DFT results

Task: estimate the mBJ result for Cd3SO6 (P21/m).
Answer: effective mass of electrons 0.40 m₀

Task: estimate the DFT (LDA) result for MgSn3O4 (P4mm) (remark: doubtful: it includes the strain energy of another functional's geometry).
Answer: ΔEf -1.78 eV/atom

Q: What does r2SCAN+D4 give for rock-salt SiC (Fm-3m) (remark: doubtful: it includes the strain energy of another functional's geometry)?
A: The total energy with respect to the P3m1 structure is 811.5 meV/atom.

Q: What does DFT (PBEsol) give for AlBP2 (P-4m2)?
A: The atomic volume is 15.7 Å^3/atom.